{"formula": "ZnCo2Fe", "sg": "#225", "xc": "vdW-DF2", "remark": "doubtful: it includes the strain energy of another functional's geometry", "ΔE_f [eV per atom]": -0.01}
{"formula": "Ti2VSi3C6", "sg": "#156", "case": "uniaxial strain ∥ [11-20]: -2%", "xc": "r2SCAN meta-GGA", "power reflection coefficient at 589 nm [%]": 35.92, "589 nm refractive index": 3.799, "k at 589 nm": 0.826, "193 nm refractive index": 1.853, "k at 193 nm": 1.738}